DFT results

DFT-PBEsol run on α-cristobalite SiO2(101) with 4.9 single silanols per nm², band of the Si-O stretch of O bonded to Hf and Si (mixed with the Hf-O stretch of O bonded to Hf and Si; one mode per cell) at the reacting site after the step O-HfCl3* + H2O → O-HfCl2(OH)* + HCl (earlier: HfCl4 binds at O-H and loses Cl as HCl), 1.6 nm² cell (remark: not checked against measurements; the product may have lower forms; rough, from few k-points) finished: infrared intensity per cell, sum of the two in-plane polarizations = 460 km/mol
DFT-PBEsol run on Si(100)-(2×1), with one H on each dimer atom, band of the antisymmetric Mo-Cl stretch of Cl bonded to Mo (the higher in wavenumber of 2 such; one mode per cell) at the reacting site after the step Si-H* + MoCl5 → Si-MoCl4* + HCl, 1.2 nm² cell (remark: not checked against measurements; the product may have lower forms) finished: out-of-plane IR intensity per cell = 3.0 km/mol
DFT-PBEsol run on pristine β-Si3N4(0001), band of the rock of CH3 bonded to C (mixed with the C-C stretch of CH3 bonded to C; the 3rd highest in wavenumber of 4 such; 5 modes per cell) at the reacting site after the step Hf(NEtMe)4 → Hf(NEtMe)3* + NEtMe*, 1.5 nm² cell (remark: not checked against measurements; the product may have lower forms) finished: out-of-plane IR intensity per cell = 9.0 km/mol